formula, symmetry, case, theory, elastic modulus C33 [GPa], elastic modulus C44 [GPa], ν_VRH, longitudinal wave velocity of the polycrystalline aggregate [km s⁻¹], S-wave velocity of the polycrystalline material [km s⁻¹], Debye temperature derived from elastic moduli [K]
K2MgCl2I2, I4/mmm, at 1.5 GPa, GGA-PBEsol, 47.23, 6.00, 0.312, 3.530, 1.845, 199.6
Ni3In2, P-3m1, -, GGA-PBEsol, 196.0, 47.76, 0.418, 4.232, 1.586, 216.1
RhGa2Al6, P-62m, -, GGA-PBEsol, 98.78, 39.74, 0.296, 5.681, 3.059, 401.9
PbGa2, I4/mmm, -, GGA-PBEsol, 61.74, 11.49, 0.422, 2.724, 0.999, 120.2